Calculated properties

## hexagonal Nd₃CuGeS₇ (P6₃)
r2SCAN results
static dielectric constant: 15.0

## monoclinic Ga₂Se₂S (Cc)
r2SCAN results
static dielectric constant: 10.1

## Y3MnAlS7 (P63)
r²SCAN and HSE06 results
static dielectric constant: 16.0

## monoclinic BaMo₂O₃(PO₄)(P₂O₇) (Cc)
r²SCAN+U and HSE06 results
static dielectric constant: 10.9

## hexagonal Cs₃Mo₂Br₉ (P6₃/mmc)
r²SCAN+U+rVV10 and HSE06 results
static dielectric constant: 5.7

## triclinic Ba₈Bi₄O₁₇ (P1)
r2SCAN results
static dielectric constant: 25.0

## rhombohedral BaMg₂V₂O₈ (R3̄)
r2SCAN results
static dielectric constant: 10.4

## trigonal K₄Hf₅O₁₂ (P3̄m1)
r2SCAN results
static dielectric constant: 15.0

## tetragonal TiTa₂O₆ (P4₂/mnm)
r²SCAN+U and HSE06 results
static dielectric constant: 33.6

## tetragonal AgSb₂F₁₁ (I4/mcm)
r2SCAN results
remark: has imaginary modes
static dielectric constant: 5.8

## orthorhombic RbBi(SCN)₄ (P2₁2₁2)
r2SCAN results
static dielectric constant: 13.2

## tetragonal strontium magnesium tungstate
r2SCAN results
static dielectric constant: 20.9

## SrPtIrO6 (P312)
r²SCAN and HSE06 results
static dielectric constant: 12.8

## tetragonal Na₅GdMo₄O₁₆ (I4₁/a)
r²SCAN and HSE06 results
static dielectric constant: 7.6

## monoclinic SrFe₂(PO₄)₂ (P2₁/c)
r²SCAN+U and HSE06 results
static dielectric constant: 10.2

## monoclinic NbS₄ (C2/c)
r²SCAN and r²SCAN+rVV10 results
static dielectric constant: 7.5

## cubic barium yttrium oxide (BaY₂O₄) (Fd3̄m)
r2SCAN results
static dielectric constant: 14.8

## rhombohedral Ca₃ZnMnO₆ (R3̄c)
r²SCAN+U and HSE06 results
static dielectric constant: 14.9

## rhombohedral Bi₂SnTe₄ (R3̄m)
r²SCAN and r²SCAN+rVV10 results
static dielectric constant: 121.0

## rhombohedral CaGe(SO₄)₃ (R3c)
r2SCAN results
static dielectric constant: 6.3

## monoclinic Cd₂Zn₂Te₃Se (C2)
r²SCAN and r²SCAN+rVV10 results
static dielectric constant: 10.5

## monoclinic lithium magnesium alanate (LiMgAl₃H₁₂) (P2₁/c)
r2SCAN results
static dielectric constant: 5.9

## rhombohedral MgVO₂ (R3̄m)
PBEsol+U results
static dielectric constant: 10.0

## cubic CuCr₄VSe₈ (F4̄3m)
r²SCAN and HSE06 results
static dielectric constant: 16.1

## monoclinic Y₂CuB₄O₁₀ (P2₁/c)
r²SCAN and HSE06 results
static dielectric constant: 10.0

## triclinic GeTeSe (P1)
r²SCAN and r²SCAN+rVV10 results
static dielectric constant: 13.4

## Y2NiCoO6 (P21/c)
r²SCAN+U and HSE06 results
static dielectric constant: 16.9

## triclinic KSbSe₂ (P1̄)
r²SCAN and r²SCAN+rVV10 results
static dielectric constant: 25.7

## tetragonal SrMgSi₂P₄ (I4̄)
r2SCAN results
static dielectric constant: 14.9

## cubic Hf₃GeO₈ (P4̄3m)
r2SCAN results
static dielectric constant: 19.7

## Ca4Ta2O9 (P21/c)
r2SCAN results
static dielectric constant: 27.3
experiment: Ca4Ta2O9 (phase not stated): static permittivity = 22 (ceramic, microwave frequency)

## triclinic MgV₂O₂F₆ (P1)
r²SCAN+U and HSE06 results
static dielectric constant: 6.3